{"formula": "the second transition state in the aqueous cleavage of the Si-N bond of Si(OSi(OH)3)(OH)2-NHSiH3 (a cluster model of nitride with silica on it) by two HF", "case": "3 further explicit waters, etchant at 1 mol/L, its parts already together, associative path; at this point: Si-N breaks", "xc": "ωB97M-V/SMD//B3LYP-D4", "Wiberg bond index of the Si–N bond to the leaving group": 0.23, "IAO-derived charge of the silicon center [e]": 1.94, "charge of the departing N atom in the intrinsic atomic orbital basis [e]": -0.97}
{"formula": "first intermediate in the aqueous cleavage of the Si-N bond of Si(OSiH3)3-NHSiH3 (a cluster model of silicon oxynitride) by H2PO4⁻", "case": "3 further explicit waters, etchant at 1 mol/L, associative path; at this point: adduct", "xc": "ωB97M-V/SMD//B3LYP-D4", "Wiberg bond index of the Si–N bond to the leaving group": 0.75, "IAO-derived charge of the silicon center [e]": 1.80, "charge of the departing N atom in the intrinsic atomic orbital basis [e]": -1.16}
{"formula": "third intermediate in the aqueous cleavage of the Si-N bond of SiF2-NH in the ring SiF2NH(SiH2NH)3 (a cluster model of silicon nitride) by HF2⁻", "case": "3 further explicit waters, etchant at 1 mol/L, associative path; at this point: adduct", "xc": "ωB97M-V/SMD//B3LYP-D4", "Wiberg bond index of the Si–N bond to the leaving group": 0.56, "IAO-derived charge of the silicon center [e]": 1.94, "charge of the departing N atom in the intrinsic atomic orbital basis [e]": -1.00}
{"formula": "the first intermediate in the aqueous cleavage of the Si-N bond of Si(NH2)3-NH2 (a cluster model of silicon nitride) by HF2⁻", "case": "2 further explicit waters, etchant at 1 mol/L, associative path; at this point: adduct", "xc": "ωB97M-V/SMD//B3LYP-D4", "Wiberg bond index of the Si–N bond to the leaving group": 0.70, "IAO-derived charge of the silicon center [e]": 1.76, "charge of the departing N atom in the intrinsic atomic orbital basis [e]": -1.02, "Si-F Wiberg bond order (new bond)": 0.47}
{"formula": "third saddle point along the reaction path for Si–N bond rupture by HF in water-solvated SiF3-N(CH3)SiH3 (cluster model for SiCN)", "case": "3 further explicit waters, etchant at 1 mol/L, associative path; at this point: Si-O forms", "xc": "ωB97M-V/SMD//B3LYP-D4", "Wiberg bond index of the Si–N bond to the leaving group": 0.48, "IAO-derived charge of the silicon center [e]": 2.03, "charge of the departing N atom in the intrinsic atomic orbital basis [e]": -0.80, "bond order (Wiberg) of the nascent Si–O bond": 0.05}
{"formula": "second intermediate in the aqueous cleavage of the Si-N bond of SiF2-NH in the ring SiF2NH(SiH2NH) (a cluster model of silicon nitride) by HF with H3O⁺", "case": "3 further explicit waters, etchant at 1 mol/L, its parts already together, associative path; at this point: adduct", "xc": "ωB97M-V/SMD//B3LYP-D4", "Wiberg bond index of the Si–N bond to the leaving group": 0.42, "IAO-derived charge of the silicon center [e]": 1.96, "charge of the departing N atom in the intrinsic atomic orbital basis [e]": -0.96}
{"formula": "fourth transition state in the aqueous cleavage of the Si-N bond of Si(NH2)F2-NHSiH3 (a cluster model of silicon nitride) by F⁻ with NH4⁺", "case": "3 further explicit waters, etchant at 1 mol/L, its parts already together, associative path; at this point: H transfer", "xc": "ωB97M-V/SMD//B3LYP-D4", "Wiberg bond index of the Si–N bond to the leaving group": 0.54, "IAO-derived charge of the silicon center [e]": 1.90, "charge of the departing N atom in the intrinsic atomic orbital basis [e]": -1.05}
{"formula": "the first intermediate in the aqueous cleavage of the Si-N bond of Si(NH2)F2-NHSiH3 (a cluster model of silicon nitride) by HO2⁻ (keeping its O-O bond)", "case": "3 further explicit waters, etchant at 1 mol/L, associative path; at this point: adduct", "xc": "ωB97M-V/SMD//B3LYP-D4", "Wiberg bond index of the Si–N bond to the leaving group": 0.74, "IAO-derived charge of the silicon center [e]": 1.85, "charge of the departing N atom in the intrinsic atomic orbital basis [e]": -1.19, "Si-O Wiberg bond order (new bond)": 0.62}
{"formula": "the third transition state in the aqueous cleavage of the Si-N bond of SiF3-N(CH3)SiH3 (a cluster model of SiCN) by HF2⁻", "case": "3 further explicit waters, etchant at 1 mol/L, associative path; at this point: Si-O forms", "xc": "ωB97M-V/SMD//B3LYP-D4", "Wiberg bond index of the Si–N bond to the leaving group": 0.48, "IAO-derived charge of the silicon center [e]": 2.03, "charge of the departing N atom in the intrinsic atomic orbital basis [e]": -0.81, "bond order (Wiberg) of the nascent Si–O bond": 0.05}
{"formula": "third transition state (TS3) on the pathway in which H2F3⁻ attacks Si(CH3)2(NH2)-NHSiH3 (a cluster representing SiCN) in water and cleaves its Si–N bond", "case": "3 further explicit waters, etchant at 1 mol/L, associative path; at this point: Si-F forms", "xc": "ωB97M-V/SMD//B3LYP-D4", "Wiberg bond index of the Si–N bond to the leaving group": 0.50, "IAO-derived charge of the silicon center [e]": 1.62, "charge of the departing N atom in the intrinsic atomic orbital basis [e]": -0.93, "bond order (Wiberg) of the nascent Si–F bond": 0.15}
{"formula": "second transition state for NH3-assisted hydrolysis of the Si–N bond in the silicon nitride cluster model Si(NH2)2(OH)-N(SiH3)2 in aqueous solution", "case": "3 further explicit waters, etchant at 1 mol/L, associative path; at this point: Si-N breaks", "xc": "ωB97M-V/SMD//B3LYP-D4", "Wiberg bond index of the Si–N bond to the leaving group": 0.10, "IAO-derived charge of the silicon center [e]": 1.83, "charge of the departing N atom in the intrinsic atomic orbital basis [e]": -1.36}
{"formula": "second intermediate in the aqueous cleavage of the Si-N bond of Si(OSiH3)2(NH2)-NHSiH3 (a cluster model of silicon oxynitride) by H3PO4 with H3O⁺", "case": "3 further explicit waters, etchant at 1 mol/L, its parts already together, associative path; at this point: adduct", "xc": "ωB97M-V/SMD//B3LYP-D4", "Wiberg bond index of the Si–N bond to the leaving group": 0.44, "IAO-derived charge of the silicon center [e]": 1.86, "charge of the departing N atom in the intrinsic atomic orbital basis [e]": -0.92}
{"formula": "the second transition state in the aqueous cleavage of the Si-N bond of Si(OH)3-N(CH3)SiH3 (a cluster model of SiCN) by F⁻", "case": "3 further explicit waters, etchant at 1 mol/L, associative path; at this point: H transfer", "xc": "ωB97M-V/SMD//B3LYP-D4", "Wiberg bond index of the Si–N bond to the leaving group": 0.50, "IAO-derived charge of the silicon center [e]": 1.87, "charge of the departing N atom in the intrinsic atomic orbital basis [e]": -0.89}
{"formula": "fourth transition state in the aqueous cleavage of the Si-N bond of Si(NHSiH3)F2-NHSiH3 (a cluster model of silicon nitride) by F⁻ with NH4⁺", "case": "3 further explicit waters, etchant at 1 mol/L, its parts already together, associative path; at this point: Si-N breaks", "xc": "ωB97M-V/SMD//B3LYP-D4", "Wiberg bond index of the Si–N bond to the leaving group": 0.09, "IAO-derived charge of the silicon center [e]": 1.95, "charge of the departing N atom in the intrinsic atomic orbital basis [e]": -1.00}
{"formula": "third transition state in the aqueous cleavage of the Si-N bond of Si(NHSiH3)(OH)2-NHSiH3 (a cluster model of silicon nitride) by HO2⁻ (keeping its O-O bond)", "case": "3 further explicit waters, etchant at 1 mol/L, associative path; at this point: Si-N breaks", "xc": "ωB97M-V/SMD//B3LYP-D4", "Wiberg bond index of the Si–N bond to the leaving group": 0.19, "IAO-derived charge of the silicon center [e]": 1.82, "charge of the departing N atom in the intrinsic atomic orbital basis [e]": -0.98}